[HSE12+SOC] Mo2S6W in #8: calculated lowest direct bandgap = 1.518 eV, directional harmonic mean hole mass ⟨1/m_h*⟩⁻¹ = 0.720 mₑ
[TASK] ordered CdSe0.125Te0.875 in #25: E_onset (α = 10 μm⁻¹) = 3.131 eV, optical reflectance for 589 nm light = 21.63 %, extinction coefficient κ (λ = 589 nm) = 0.120
[DFT-r2SCAN] ordered Rb0.5K0.5MgBi in #99, neutral magnesium vacancy, vs. pure elements, 24 atoms/cell: formation enthalpy = 2.3 eV
[DFT-r2SCAN] AgGaMgPt(110) surface in #216, film thickness 4.5 Å (remark: doubtful): near-Fermi-level density of states (DOS, window half-width ≈ 0.2 eV) = 0.529 states/eV per atom